{"formula": "second transition state in the aqueous oxidation of the Si-C bond of Si(OH)2F-CH2SiH3 (a cluster model of SiC or SiCO) by peracetic acid", "case": "3 further explicit waters, etchant at 1 mol/L, multistep oxidation; at this point: C-O forms, Si-C breaks, O-O breaks and H transfer", "xc": "ωB97M-V/SMD//B3LYP-D4", "remark": "probably too high, as this functional overestimates saddles with a long O-O bond", "Si-C Wiberg bond order (bond to the leaving group)": 0.48, "intrinsic atomic orbital charge on the central Si [e]": 1.90, "intrinsic atomic orbital charge on the leaving C [e]": -0.97}
{"formula": "first intermediate in the aqueous cleavage of the Si-C bond of SiF3-C6H5 (a cluster model of a low-k film, as made or after a plasma) by F⁻", "case": "3 further explicit waters, etchant at 1 mol/L, associative path; at this point: adduct", "xc": "ωB97M-V/SMD//B3LYP-D4", "Si-C Wiberg bond order (bond to the leaving group)": 0.73, "intrinsic atomic orbital charge on the central Si [e]": 1.95, "intrinsic atomic orbital charge on the leaving C [e]": -0.45}
{"formula": "third transition state in the aqueous cleavage of the Si-C bond of SiF3-C2H5 (a cluster model of a low-k film, as made or after a plasma) by HF2⁻", "case": "3 further explicit waters, etchant at 1 mol/L, associative path; at this point: Si-C breaks and H transfer", "xc": "ωB97M-V/SMD//B3LYP-D4", "Si-C Wiberg bond order (bond to the leaving group)": 0.40, "intrinsic atomic orbital charge on the central Si [e]": 1.96, "intrinsic atomic orbital charge on the leaving C [e]": -0.74}
{"formula": "second transition state in the aqueous cleavage of the Si-C bond of SiF3-CH2Si(OH)3 (a cluster model of SiC or SiCO) by acid hydrolysis with H3O⁺", "case": "3 further explicit waters, etchant at 1 mol/L, associative path; at this point: Si-C breaks and H transfer", "xc": "ωB97M-V/SMD//B3LYP-D4", "Si-C Wiberg bond order (bond to the leaving group)": 0.44, "intrinsic atomic orbital charge on the central Si [e]": 2.00, "intrinsic atomic orbital charge on the leaving C [e]": -1.14}